Computed values

* ordered Sc₀.₅Al₀.₅N (I4₁/amd), pressure: 12 GPa: PET-OMat-S (machine-learned potential) cell volume per atom 9.6 Å³/atom
* LaGaSe2 (P21), +3% biaxial strain in the (001) plane: GGA-PBEsol calculated electronic band gap 0.63 eV
* AlYSn2 (I4/mmm): PET-OMat-S (machine-learned potential) C44 23.71 GPa, Hill-averaged Poisson ratio 0.285, aggregate compressional wave velocity VP 3.927 km/s, aggregate shear-wave velocity VS 2.154 km/s, Debye temperature from elastic wave velocities 248.4 K
* Cs2RbTlPd2S4 (Cm), +3.38% shear strain between [001] and [010]: GGA-PBEsol (remark: doubtful) εs 15.2
* Zr₃Sc₃Ru₂Pd₄ (I4/mmm): SevenNet-l3i5 (machine-learned potential) cell volume per atom 18.2 Å³/atom
* Ca₅Au₂O₈ (I4/mmm): WC calculated direct band gap 1.085 eV
* NbIrCo (P63/mmc): GGA-PBEsol formation enthalpy -0.42 eV/atom
* NbNiGe (I4/mmm): GGA-PBEsol DOS within ~0.2 eV of EF 0.694 states/eV per atom, G_VRH 98.80 GPa, polycrystalline Young's modulus (Hill) 255.2 GPa, C11 295.1 GPa, C12 162.9 GPa, C13 138.5 GPa